Computed values

compound	system	functional	remark	Bader charge on Cu in the ground state [e]	Bader charge of Cu with the core hole (hole charge included) [e]	initial-state Cu 2p3/2 CLS range over like atoms (max − min) [eV]
bare Cu(111)	surface Cu atom (bonded to 9 Cu, and to C and W of the adsorbate; 0.2 Å above the adsorbate-free surface's top heavy atom; one of 2 alike) beside the adsorbed product of the step W(CO)5* → W(CO)4* + CO* (earlier: W(CO)6 dissociates at its bond to CO), coverage 1.14 per nm²	r²SCAN on r²SCAN+rVV10 geometries	the product may have lower forms	0.07	0.57	0.14